First-principles data

We ran a calculation of effective masses (r2SCAN on HSE06's structure, without spin-orbit coupling) on tetragonal OSZr (space group P4/nmm, #129) and found that its mean hole mass is 0.57 mₑ, its density-of-states mass of the electrons is 0.46 mₑ, its electron mass in the lightest direction is 0.35 mₑ, its electron mass in the heaviest direction is 0.80 mₑ, its electrons' distance to the next band at their edge is 0.89 eV and its density-of-states mass of the holes is 1.13 mₑ.